Formula  Space group  Case  Theory  Remark  Result
alpha-Al2O3  -  Zn_Al-H_i pair, spin magnetic moments of 0 and 1 μB in charge states 0 and -1, respectively, metastable in charge state -1  HSE06  one charge is never the lowest (negative U); one vibration describes it poorly; from an extrapolated curve; such barriers missed their lab check, and real ones can be far lower  ΔE_b for electron capture, q = 0 (classical, from potential energy curves along the configuration coordinate) 0.83 eV; electron capture barrier from Marcus theory (initial charge state 0) 0.57 eV
monoclinic HfO2  P2_1/c, #14  Sc_Hf-Cu_i pair, total magnetic moment 1 μB for q = +1 and 0 μB for q = 0  HSE06  such barriers missed their lab check, and real ones can be far lower  ΔE_b for electron capture, q = +1 (classical, from potential energy curves along the configuration coordinate) 0.90 eV; electron capture barrier from Marcus theory (initial charge state +1) 0.29 eV
diamond cubic Si  Fd-3m  Sb on Si's site next to interstitial Si, net spin 1 μB at charge 0 and 0 μB at charge -1  HSE06  it has rearranged away from the named sites; such barriers missed their lab check, and real ones can be far lower  ΔE_b for electron capture, q = 0 (classical, from potential energy curves along the configuration coordinate) 0.88 eV; electron capture barrier from Marcus theory (initial charge state 0) 0.46 eV
zinc blende AsGa  -  Mo_i, total magnetic moment 2 μB for q = +2 and 1 μB for q = +1  HISS  from an extrapolated curve; such barriers missed their lab check, and real ones can be far lower  ΔE_b for electron capture, q = +2 (classical, from potential energy curves along the configuration coordinate) 1.39 eV; classical activation energy for hole capture at charge +1, from the CC diagram 0.23 eV
β-Ga2O3  C2/m  N on O's site next to interstitial H, on the O site with 3 Ga neighbours at a mean 1.87 Å, net spin 1 μB at charge +1 and 0 μB at charge 0, in a metastable form at charge +1  HISS  one charge is never the lowest (negative U); the host also self-traps holes; from an extrapolated curve; such barriers missed their lab check, and real ones can be far lower  classical activation energy for hole capture at charge 0, from the CC diagram 0.06 eV; Marcus barrier for hole capture in charge state 0 0.09 eV
hafnon (HfO4Si)  -  Y_Hf, total magnetic moment 1 μB for q = 0 and 0 μB for q = -1  HSE06  the carrier changes its orbital on the way; depends on the cell's size; from an extrapolated curve; such barriers missed their lab check, and real ones can be far lower  classical activation energy for hole capture at charge -1, from the CC diagram 0.15 eV
4H-CSi  -  Ru_i, spin magnetic moments of 1 and 0 μB in charge states +1 and 0, respectively, metastable in charge state +1  r2SCAN  one charge is never the lowest (negative U); such barriers missed their lab check, and real ones can be far lower  ΔE_b for electron capture, q = +1 (classical, from potential energy curves along the configuration coordinate) 0.61 eV; electron capture barrier from Marcus theory (initial charge state +1) 0.70 eV; Marcus barrier for hole capture in charge state 0 0.32 eV
tetragonal SrTiO3  I4/mcm  Tc on Ti's site, net spin 2 μB at charge +1 and 3 μB at charge 0  r2SCAN  the carrier changes its orbital on the way; depends on the cell's size; may include a distortion of the host itself; from an extrapolated curve; such barriers missed their lab check, and real ones can be far lower  classical activation energy for hole capture at charge 0, from the CC diagram 0.04 eV
HfZrO4  Pc  Zn on Hf's site, net spin 0 μB at charge 0 and 1 μB at charge -1  r2SCAN  one charge is never the lowest (negative U); one vibration describes it poorly; from an extrapolated curve; such barriers missed their lab check, and real ones can be far lower  ΔE_b for electron capture, q = 0 (classical, from potential energy curves along the configuration coordinate) 0.01 eV
monoclinic O2Zr  -  Ag_Zr, total magnetic moment 0 μB for q = +1 and 1 μB for q = 0  DD-r2SCAN  the same atoms are lower as another defect; the spin is unsure; one charge is never the lowest (negative U); the carrier changes its orbital on the way; one vibration describes it poorly; from an extrapolated curve; such barriers missed their lab check, and real ones can be far lower  ΔE_b for electron capture, q = +1 (classical, from potential energy curves along the configuration coordinate) 0.05 eV
wurtzite GaN  P63mc  As on N's site next to a vacancy of N, net spin 1 μB at charge 0 and 0 μB at charge -1  HISS  such barriers missed their lab check, and real ones can be far lower  ΔE_b for electron capture, q = 0 (classical, from potential energy curves along the configuration coordinate) 0.00 eV; electron capture barrier from Marcus theory (initial charge state 0) 0.00 eV; Marcus barrier for hole capture in charge state -1 1.89 eV
bixbyite In2O3  -  Au_In, at the In site with 6 O neighbors (average distance 2.18 Å), spin moment 0 μB in the +2 charge state and 1 μB in the +1 charge state  r2SCAN  one charge is never the lowest (negative U); the host also self-traps holes; such barriers missed their lab check, and real ones can be far lower  classical activation energy for hole capture at charge +1, from the CC diagram 0.02 eV
cubic InP  F-43m, #216  Tc_In, total magnetic moment 2 μB for q = +2 and 1 μB for q = +1  r2SCAN  one charge would lose its carrier to a band; such barriers missed their lab check, and real ones can be far lower  classical activation energy for hole capture at charge +1, from the CC diagram 0.04 eV; Marcus barrier for hole capture in charge state +1 0.04 eV